- C₄Hf₃Zr in Pm3̄m, Zr_Hf⁰, 64-atom supercell, referenced to the pure elements: LAK (remark: doubtful: it includes the strain energy of another functional's geometry) formation energy 0.3 eV
- AuIn₄Ni in P4/mmm, Hᵢ⁰, supercell size: 24 atoms: AM05 density of states within about 0.4 eV of the Fermi level 0.370 states/eV per atom
- Mo₂V (001) in I4/mmm, 4.6 Å thick film: rev-vdW-DF2 density of states within about 0.2 eV of the Fermi level 1.980 states/eV per atom, spin polarisation near the Fermi level 11.18 %, largest spin moment on one atom 0.359 μB
- CrIr2Pd in R-3m, (11-20) surface, 8.0 Å film: MS-B86bl density of states within about 0.2 eV of the Fermi level 0.942 states/eV per atom
- LiBi3O4At2 in C2, Cl substituting for O, 1 in 12: DFT-HSE06 (remark: doubtful: it includes the strain energy of another functional's geometry) substitution energy 2.5 eV
- MgCd2ZnS4 in R3m, (11-20) surface, 10.0 Å film: GAM electron affinity 3.8 eV
- HfNbSn2S8 in Pm: HSE06+D3(BJ) (remark: doubtful: it includes the strain energy of another functional's geometry) formation energy -1.0 eV per atom
- As₂ScY₂ in P4/mbm, Al_As, 1-in-12 replacement: SevenNet-0 (machine-learned potential) substitution energy 1.9 eV